Computed values

Compound & Space group & Theory & Result & lab value \\
\hline
RbF & Amm2, no. 38 & hybrid DFT (HSE06) & calculated band gap 7.8 eV & RbF (rock salt, Fm-3m): band gap 10.3 eV (mostly low-temperature values) \\
BeCO3 & P3121 & DFT (r2SCAN) & formation energy -2.0 eV per atom & BeCO3 (phase not stated): formation enthalpy -1024 kJ/mol \\
BiAl4Se5 & P1 & r2SCAN+rVV10 & density 4.60 g/cm³; cohesive energy 3.88 eV/atom & - \\
PtMgF6 & R-3, no. 148 & DFT (r2SCAN) & density 5.65 g/cm³; energy above competing phases -85 meV/atom; cohesive energy 4.01 eV/atom & - \\
CaRhSi & P4/nmm & DFT (r2SCAN) & net magnetic moment 0.0 μB per atom & - \\
K2RhO2 & Immm & DFT (r2SCAN) & formation energy -1.1 eV per atom & - \\
La2PBr2 & R-3m, no. 166 & r2SCAN+rVV10 & formation energy -2.1 eV per atom & - \\
CoP2O7 & P21, no. 4 & r2SCAN+U & volume 12 Å³ per atom & - \\